Calculated properties

1. triclinic Cl6 Rb2 Sn1 Zn1 in P1: r2SCAN+rVV10 shifted to the HSE06 gap zero-frequency electronic refractive index 1.78, high-frequency dielectric constant ε∞ 3.19, RI at 589 nm 1.83, long-wavelength birefringence 0.037, optical birefringence at 589 nm 0.048, Abbe number Vd 23
2. tetragonal F10 Pu1 Rb4 in P4/m: r2SCAN shifted to the HSE06 gap zero-frequency electronic refractive index 1.50, high-frequency dielectric constant ε∞ 2.24, RI at 589 nm 1.51, long-wavelength birefringence 0.067, optical birefringence at 589 nm 0.078, Abbe number Vd 38
3. C9H14N2O2 in P21: r2SCAN+rVV10 shifted to the HSE06 gap zero-frequency electronic refractive index 1.62, high-frequency dielectric constant ε∞ 2.64, RI at 589 nm 1.64, long-wavelength birefringence 0.124, optical birefringence at 589 nm 0.134, Abbe number Vd 53
4. triplite manganese(II) phosphate fluoride: r2SCAN+U shifted to the HSE06 gap zero-frequency electronic refractive index 1.67, high-frequency dielectric constant ε∞ 2.77, RI at 589 nm 1.68, long-wavelength birefringence 0.014, optical birefringence at 589 nm 0.015, Abbe number Vd 62
5. tetragonal Cl5 Fr2 Mn1 in I4mm: r2SCAN+U+rVV10 shifted to the HSE06 gap zero-frequency electronic refractive index 1.76, high-frequency dielectric constant ε∞ 3.10, RI at 589 nm 1.91, long-wavelength birefringence 0.132, optical birefringence at 589 nm 0.207, absorption threshold for vertical transitions at α = 1 μm⁻¹ 2.32 eV
6. rhombohedral Li1 Pa3 Rb3 S8 in R-3m: r2SCAN+rVV10 shifted to the HSE06 gap zero-frequency electronic refractive index 2.21, high-frequency dielectric constant ε∞ 4.87, RI at 589 nm 1.93, long-wavelength birefringence 0.255, optical birefringence at 589 nm 0.094, absorption threshold for vertical transitions at α = 1 μm⁻¹ 1.79 eV
7. monoclinic Co2 Na3 O6 Sb1 in C2/m: r2SCAN+U shifted to the HSE06 gap zero-frequency electronic refractive index 1.85, high-frequency dielectric constant ε∞ 3.43, RI at 589 nm 1.89, long-wavelength birefringence 0.099, optical birefringence at 589 nm 0.111, Abbe number Vd 32
8. C30H22Co2N4O10 in P-1: r2SCAN+rVV10 shifted to the HSE06 gap zero-frequency electronic refractive index 1.84, high-frequency dielectric constant ε∞ 3.37, RI at 589 nm 1.89, long-wavelength birefringence 0.446, optical birefringence at 589 nm 0.513, Abbe number Vd 20